Calculated properties

| crystal | system | theory | remark | continuum solvation part of the Gibbs energy barrier at 25 °C [kJ/mol] | zero-point part of the Gibbs energy barrier at 25 °C [kJ/mol] | thermal enthalpy part of the Gibbs energy barrier at 25 °C [kJ/mol] | entropic (-TΔS) part of the Gibbs energy barrier at 25 °C [kJ/mol] |
|---|---|---|---|---|---|---|---|
| the aqueous cleavage of the Ti-N bond of Ti(OH)3-NH2 (a cluster model of the oxidised surface of a nitride of Ti) by H2O2 (keeping its O-O bond) | 3 further explicit waters, etchant at 1 mol/L, a path on which the metal first binds the new group | ωB97M-V/SMD//B3LYP-D4 | this method missed its lab check; the metal has fewer neighbors than in many solids, so may react far more easily than its film; the metal may hold too few waters; ωB97M-V's barriers on metals are below measured ones | -6.1 | -5.3 | 0.8 | -1.8 |
| Hf–O bond cleavage in Hf(OH)3-OHf(OH)3 (a cluster model of HfO2) by H2PO4⁻ in aqueous solution | 3 further explicit waters, etchant at 1 mol/L, a path on which the metal first binds the new group | ωB97M-V/SMD//B3LYP-D4 | this method missed its lab check; the metal has fewer neighbors than in many solids, so may react far more easily than its film; the metal may hold too few waters; ωB97M-V's barriers on metals are below measured ones; forms with a further bridge, which can be much lower, were left out | -70.9 | -4.9 | 0.7 | -4.4 |